Simulation summary

(011) Zr<sub>4</sub>CN surface (space group No. 74), terminated by half a plane of N, with 4 Zr beneath | DFT (r2SCAN) | workfunction 3.97 eV
magnesium chromium rhodium boride Mg<sub>2</sub>CrRh<sub>5</sub>B<sub>2</sub> (space group No. 127), (001) face, Mg<sub>2</sub>CrB<sub>2</sub>-terminated, with 5 Rh beneath | DFT (r2SCAN) | workfunction 3.28 eV